Simulation summary

1. dissociative electron attachment to gas-phase TaF(OH) producing TaF⁻ and OH: r2SCAN-D4//ωB97X-D3(BJ) (remark: not checked against measurements; a ground state's spin is unsure) thermochemical threshold at 0 K 5.02 eV
2. dissociative electron attachment to gas-phase Ta(OH)₃ producing Ta(OH)₂⁻ and OH: CCSD(T)//ωB97X-D3(BJ) (remark: not checked against measurements) thermochemical threshold at 0 K 4.79 eV
3. cubic AlP, Fe replacing Al: HSE06 hybrid DFT (remark: less sure for a partly filled d or f shell; this method missed its lab check) (0/-) thermodynamic transition level above the valence band edge 1.18 eV, (0/-) thermodynamic transition level below the conduction band edge 1.11 eV
4. rhombohedral Ca₂N [R3̄m, rhombohedral], cell and coordinates from the r²SCAN meta-GGA: LAK + Boltzmann transport with a constant relaxation time (remark: the same calculation in r2SCAN missed its lab check on Hall coefficients for a constant mean free path; without dispersion, so weakly bound layers or chains may lie too far apart; so anisotropic that a polycrystal's value can lie far from the mean) low-field Hall coefficient R0 for H ∥ a at T = 295 K -8.32 ×10⁻¹⁰ m³/C, 295 K low-field ordinary Hall coefficient (B along c, electrons negative, holes positive) -4.60 ×10⁻¹⁰ m³/C, directionally averaged low-field Hall coefficient R0 at T = 295 K -7.08 ×10⁻¹⁰ m³/C
5. elementary step AlHCl₂* + * → AlHCl* + Cl* on W(110): rev-vdW-DF2 (remark: this method puts whole depositions too far uphill) ΔE_rxn (species adsorbed separately) -0.35 eV
6. F on O's site in amorphous In-Ga-Zn oxide (In:Ga:Zn = 1:1:2), at an O site originally bonded to In at 2.04 Å, Zn at 2.07 Å, Zn at 2.10 Å, In at 2.17 Å: HSE06 (relaxed in HSE06) (remark: a learned potential made the glass; not checked against measurements; one site in one model) (+/-) thermodynamic transition level below the conduction band edge -0.11 eV
7. (111) face of bare copper, ordered monolayer of the carboxylic acid C13H10O2 (R-COOH → RCOO* + ½ H2, R = biphenyl-4-yl), grafting density 4.55 molecules/nm², 2 per simulation cell: rev-vdW-DF2 average number of molecule–surface bonds 2 per molecule, mean molecule–substrate oxygen–copper bond distance 1.99 Å
8. gas-phase dissociation SiH2(NHtBu) → SiH(NHtBu) + H: CCSD(T)//ωB97X-D3(BJ) (remark: not checked against measurements) bond strength (BDE, 0 K) 2.10 eV
9. reaction H2O* + O* → 2 OH* on Ru(0001) precovered with 11.8 O per nm², 1.02 nm² of surface per periodic cell: optB88-vdW//rev-vdW-DF2 (remark: the same calculation in rev-vdW-DF2 missed its lab check on clean surfaces' barriers) reverse activation energy relative to the separately adsorbed products 0.53 eV, transition-state energy relative to that on the clean surface, both referenced to the gas phase 1.24 eV
10. Cu atom dissolved interstitially in amorphous Ni₆₀Nb₄₀, largest interstitial voids as initial sites, relaxed, arithmetic mean over sites: RPBE on r2SCAN geometries (remark: not checked against measurements; a learned potential made the glass; other atoms move most in some hops) dissolution energy at the saddle point of the lowest-barrier hop, relative to bulk Cu 1.75 eV
11. gas-phase reaction Ru(EtCp)Me(CO)2 + H2 → RuHMe(CO)2 + EtCpH: r2SCAN-D4//PBE0-D3(BJ) (remark: not checked against measurements; the saddle lies below the separated products; oxidative addition wasn't searched) one-step barrier height in enthalpy at 298 K with respect to the free reactants 204.5 kJ mol⁻¹
12. free pair of neutral magnesium and rhodium atoms, lowest electronic state found, classical scattering, repulsive part of the potential, vs. center-of-mass energy: scalar-relativistic r2SCAN (remark: not checked against measurements) transport cross-section σtr at E = 100 eV 3.50 Å², transport cross-section σtr at E = 300 eV 2.10 Å², transport cross-section σtr at E = 1000 eV 1.04 Å², transport cross-section σtr at E = 3000 eV 0.495 Å²
13. hydrogenated amorphous silicon carbonitride (SiCN:H) with 39% H (modelled as Si36N22C28H54), reaction Si-H + H2O → Si-OH + H2 of one molecule with one Si-H bond, at one 1.49 Å bond picked as typical, with the attacked Si bonded to 1 H and 3 C, and the leaving H to 1 Si: transition-state theory on r2SCAN+rVV10 (remark: not checked against measurements; the glass is a bond-switching model; no tunnelling or back reaction) pre-exponential factor including the ZPE term at 25 °C (log10 of the value in s⁻¹) 14.2, log10 of the reaction rate constant k in s⁻¹ at 400 °C, starting from the molecular precursor state beside the bond -0.1, log10 of the reaction rate per bond in s⁻¹ at 400 °C, in equilibrium with the gas at 1 bar -5.0, pre-exponential factor including the ZPE term at 400 °C (log10 of the value in s⁻¹) 13.0, log10 of the reaction rate constant k in s⁻¹ at 900 °C, starting from the molecular precursor state beside the bond 5.1, log10 of the reaction rate per bond in s⁻¹ at 900 °C, in equilibrium with the gas at 1 bar -0.5
14. reaction Si2* → 2 Si* on Si-terminated NiSi2(111): harmonic transition-state theory on optB88-vdW//rev-vdW-DF2 (remark: the same calculation in rev-vdW-DF2 missed its lab check on barriers; an adsorbate's atoms are at most weakly bonded to each other) lg(k_fwd/s⁻¹) at 200 °C 12.3, lg(k_fwd/s⁻¹) at 300 °C 12.3, lg(k_fwd/s⁻¹) at 400 °C 12.3
15. gaseous Mo(EtCp)H2, name: (ethylcyclopentadienyl)dihydridomolybdenum: ωB97M-V//ωB97X-D3(BJ) energy change on relaxation and rearrangement of the cation after vertical ionization -1.32 eV
16. germanium (100) surface in the 2×1 reconstruction with one chlorine atom at each end of every dimer, etch step (*Ge)2(*GeCl)GeCl + NH3(g) → (*Ge)2(*GeCl)Ge(NH2) + HCl(g) (NH3 replacing Cl), computational cell spanning 1.28 nm² in the surface plane: rev-vdW-DF2//r2SCAN+rVV10 (remark: r2SCAN+rVV10 missed its lab check on barriers; the saddle may be that of another motion) E(TS) − E(adsorbed reactants) 0.91 eV, barrier height relative to the separated reactants 0.45 eV, reverse activation barrier measured from an intermediate state 0.09 eV, overall reaction barrier, taken as the greatest climb from any state to a later one on the energy profile including desorption 1.05 eV
17. elementary step AlH₃Cl* + * → AlH₂Cl* + H* on Mo(110): harmonic transition-state theory on optB88-vdW//rev-vdW-DF2 (remark: the same calculation in rev-vdW-DF2 missed its lab check on barriers; a bond is so stretched that an adsorbate may be little more than its pieces; the program warned about an electronic state; the barrier may be too low, as DFT didn't follow the whole path) lg(k_fwd/s⁻¹) at 200 °C 8.4, lg(k_fwd/s⁻¹) at 300 °C 9.3, lg(k_fwd/s⁻¹) at 400 °C 9.8
18. atomic I adsorbed on Ni/Si-terminated NiSi(111) precovered with 2.6 Si per nm², 1.16 nm² cell: RPBE//rev-vdW-DF2 (remark: the same calculation in rev-vdW-DF2 missed its lab check on clean surfaces) adsorbate binding energy (negative = attractive) -2.06 eV, adsorption energy difference from the bare surface (positive if weaker) 0.27 eV
19. the gas-phase dissociative ionization e⁻ + TiCl4(SMe2) → TiCl3(SMe2) + Cl⁺ + 2 e⁻: r2SCAN-D4//ωB97X-D3(BJ) (remark: not checked against measurements) thermochemical threshold at 0 K 16.63 eV
20. praseodymium-doped ZrO₂ in the polar Pca2_1 phase, Pr on 6.25% of cation sites with compensating V_O on 1.56% of O sites, zero external stress, random alloy modelled by one Zr₃₀Pr₂O₆₃ SQS: HSE06 hybrid DFT (remark: not checked against measurements) a-axis lattice parameter 5.297 Å, b-axis lattice parameter 5.083 Å, cell length c 5.124 Å
21. elementary step BBB* + * → B2* + B* on Rh(211): harmonic transition-state theory on RPBE//rev-vdW-DF2 (remark: the surface itself rearranges; the saddle has no imaginary mode on a rigid slab) lg(k_fwd/s⁻¹) at 200 °C 7.2, lg(k_fwd/s⁻¹) at 300 °C 8.1, lg(k_fwd/s⁻¹) at 400 °C 8.9
22. gas-phase dissociative electron attachment e⁻ + HfCl3(OMe) → HfCl3⁻ + OCH3: r2SCAN-D4//ωB97X-D3(BJ) (remark: not checked against measurements) thermochemical threshold at 0 K 4.08 eV
23. one Re atom on free-standing graphene with a 21.8° tilt boundary of pentagons and heptagons: r2SCAN+rVV10 (remark: this method missed its lab check) most favourable site energy per Re atom relative to bulk Re 7.27 eV, transition-state energy for passing through the sheet, relative to bulk Re 10.25 eV, energy relative to an adatom on the pristine sheet at its deepest site -0.53 eV, transition-state energy of through-layer migration, adatom on the pristine layer as reference 2.46 eV
24. intermediate of the gas-phase reaction Al(CH3CH(CH3)O)(CH3)2 + Si(OCH3)(OSiH3)3 → Al(CH3O)(CH3)2 + Si(OSiH3)3(OCH(CH3)2), singlet, with both the old and the new bonds; second reactant: a molecular model of a methoxy group; surface modeled: silica: ωB97X-D3(BJ) entropy relative to the separated reactants at 298 K and 1 bar -274.2 J/(mol K), Hirshfeld charge of the first reactant fragment 0.13 e
25. gaseous ZrCpBr2, name: dibromo(cyclopentadienyl)zirconium: ωB97M-V//ωB97X-D3(BJ) (remark: a ground state's spin is unsure) zirconium 4d content of the orbital containing the added electron in the relaxed negative ion 71 %, carbon 2p content of the orbital containing the added electron in the relaxed negative ion 14 %, bromine 4p content of the orbital containing the added electron in the relaxed negative ion 9 %, fraction of the relaxed anion's excess-electron orbital outside the occupied free-atom shells 5 %, RMS radius of the excess-electron orbital in the relaxed anion 1.8 Å
26. magnesium-doped ZrO₂ in the polar Pca2_1 phase, Mg on 3.12% of cation sites with compensating V_O on 1.56% of O sites, film orientation (001), biaxial strain +1%, alloy model: one Zr₃₁MgO₆₃ SQS, domain state: single, tensor axes: 1 = long axis, 3 = P direction from the fluorite reference: DFT-LDA (remark: not checked against measurements) C11 344 GPa, C22 372 GPa, C33 355 GPa, C23 121 GPa, C13 110 GPa, C12 130 GPa
27. an O vacancy in amorphous In-Ga-Zn oxide (In:Ga:Zn = 2:1:2), 161-atom sample no. 1: HISS (remark: a learned potential made the glass; not checked against measurements; corrected for the glass's own relaxation) long-range migration barrier from the lowest-energy site, charge state +2 1.49 eV
28. the aqueous cleavage of the Ge-O bond of Ge(OH)3-OSiH3 (a cluster model of SiGe's oxide) by HF, 3 further explicit waters, etchant at 1 mol/L, associative path: DLPNO-CCSD(T)/CBS//B3LYP-D4 plus ωB97M-V/SMD solvation (remark: this method missed its lab check; the change with temperature is unreliable) log10 of the Eyring rate constant per bond (s⁻¹) at 80 °C and 1 M etchant 4.1
29. bare Co(0001), HfI4 adsorbed, 0.84 nm² cell: rev-vdW-DF2//r2SCAN+rVV10 (remark: this method missed its lab check on desorption) non-dissociative adsorption energy (negative if bound) -4.01 eV
30. a-InZnO (In:Zn = 2:1), O atom (bonded to 3 In and 1 Zn; 3.49 Å from the defect) at interstitial H (charge +1; as a hydroxyl; nearest metals Zn at 2.3 Å, In at 2.6 Å, In at 2.7 Å, In at 2.8 Å and In at 2.8 Å): r2SCAN meta-GGA (remark: not checked against measurements; a learned potential made the glass; without the cell's charged background, about 0.2 eV higher per unit of positive charge; with the core hole its sign may differ) initial-state chemical shift of the O 1s binding energy from its mean in the defect-free film 0.64 eV, initial-state O 1s core-level binding energy shift relative to the same atom in the defect-free structure 0.21 eV
31. organosilicate glass (SiCOH) with CH3/Si = 1/3 (Si₃₀C₁₀O₅₅H₃₀ model), one H2O molecule, single-cell bottleneck in a ring containing 10 silicon and 10 oxygen atoms, center-to-nearest-atom distance 2.58 Å in the pristine glass, closest approach 1.86 Å between H and O: PBE0-D3(BJ) on r2SCAN+rVV10 geometries (remark: not checked against measurements; the glass is a bond-switching model) permeation energy barrier ΔE_perm (top of the easiest pathway through the glass, with the free gas as zero) 0.05 eV, activation energy for diffusion, from the most stable site to the top of the easiest path through the glass 0.55 eV
32. F-atom loss on electron ionization of gaseous HfF₂Cl₂ (products: HfFCl₂⁺ + F + 2 e⁻): B2GP-PLYP-D3(BJ)//ωB97X-D3(BJ) (remark: not checked against measurements) thermochemical threshold at 0 K 14.74 eV